Calculated properties

Within RPBE, SiC (P63mc, hexagonal) (6H phase) is found to have a lattice constant a of 3.108 Å and a lattice constant c of 15.252 Å.
diffusion of Ni along the fcc Rh Σ5 (310)[001] symmetric tilt GB was studied in RPBE (remark: the same calculation in r2SCAN missed its lab check), where its energy of the substitutional Ni above the most stable state of Ni there equals 0.00 eV and its energy of the Ni interstitial or interstitialcy above the most stable state of Ni there equals 0.39 eV.